With rev-vdW-DF2, we obtain for the reaction Ru(C6H6)(chd)* → Ru(chd)* + C6H6* on Ru(10-15) (chd: 1,3-cyclohexadiene) (remark: this method puts whole depositions too far uphill) a ΔE_rxn (species adsorbed separately) of -1.95 eV. With optB88-vdW//rev-vdW-DF2, we obtain for the reaction Ir(Me-amd)(CO)* → Ir(CO)* + Me-amd* on Ir(111) (Me-amd: N,N'-dimethylacetamidinate) (remark: this method puts whole depositions too far uphill) a ΔE_rxn (species adsorbed separately) of 0.18 eV. Calculations on SiClI2(ads) → SiI2(ads) + Cl(ads) on TiSi(210) (Si termination, b < c < a setting) with r2SCAN+rVV10//rev-vdW-DF2 (remark: not checked against measurements; a bond is so stretched that an adsorbate may be little more than its pieces) yield a ΔE_rxn (species adsorbed separately) of -0.17 eV. With rev-vdW-DF2//r2SCAN+rVV10, we obtain for the reaction [I]* + HfCp(NMe2)3 → NMe2* + [I]Hf(C5H5)(NMe2)2 (HfCp(NMe2)3 = (cyclopentadienyl)tris(dimethylamido)hafnium) at a full inhibitor layer of iodoethane (bound by EtI → C2H5* + I*; 1.7 per nm²) on amorphous HfO2 with 6.7 OH per nm² (1.19 nm² cell) (remark: not checked against measurements; one patch of a glass that a learned potential made) a final-state energy with products adsorbed, relative to reactants at infinite separation of -0.79 eV. With r2SCAN+rVV10//rev-vdW-DF2, we obtain for the reaction Mo(acac)* → Mo* + acac* on Mo(321) (acac: acetylacetonate) (remark: this method puts whole depositions too far uphill) a ΔE_rxn (species adsorbed separately) of 0.05 eV. Calculations on the reaction O-H* + MoCl5 → O-MoCl4* + HCl at a full inhibitor layer of pyrrole (bound by pyrrole + OH* → C4H4N* + H2O; 2.7 per nm²), less one molecule per cell, on amorphous Al2O3 with 7.2 OH per 100 Å² of surface (1.11 nm² supercell) with HSE06-D3(BJ)//r2SCAN+rVV10 (remark: not checked against measurements; its electronic state is in doubt; one patch of a glass that a learned potential made; the slab has a lower form) yield a final-state energy with products adsorbed, relative to reactants at infinite separation of -1.52 eV. Calculations on SiCl2F2* dissociation to SiCl2F* + F* on Ni-terminated δ-Ni2Si(100) (cell axes ordered b < a < c) with rev-vdW-DF2 (remark: not checked against measurements) yield a ΔE_rxn (species adsorbed separately) of -0.25 eV. With optB88-vdW//r2SCAN+rVV10, we obtain for the reaction aniline → NHPh* + H* (by N-H scission, with the H going to the surface's O) on W(110) surface covered by half a monolayer of oxygen on triply coordinated sites in a (2×1) pattern (1.13 nm² supercell) (remark: not checked against measurements) an annealed-surface reaction energy, separated reactants to adsorbed products of -0.67 eV. Calculations on the reaction TaHCp2* → TaH(Cp)* + (Cp)* on Si-terminated TaSi2(10-12) with r2SCAN+rVV10//rev-vdW-DF2 (remark: this method puts whole depositions too far uphill) yield a ΔE_rxn (species adsorbed separately) of -1.20 eV. Calculations on CHC* dissociation to C2* + H* at the (0001) surface of cobalt with optB88-vdW//rev-vdW-DF2 (remark: not checked against measurements) yield a ΔE_rxn (species adsorbed separately) of 0.49 eV. Calculations on the reaction H* + H* → H2(g) (recombinative desorption) at two bonded surface atoms (Al-H and N-H) on otherwise clean GaN(10-10) surface (1.32 nm² surface cell) with HSE06-D3(BJ)//r2SCAN+rVV10 (remark: not checked against measurements) yield a reaction energy including product desorption of 1.84 eV, an energy change of reaction up to the adsorbed products of 1.54 eV and an energy cost of desorbing the gaseous product from the surface of 0.29 eV. With optB88-vdW//rev-vdW-DF2, we obtain for the reaction C2* → 2 C* on Si-terminated C49-TiSi2(021) (axes a < c < b) (remark: not checked against measurements) a ΔE_rxn (species adsorbed separately) of -0.97 eV.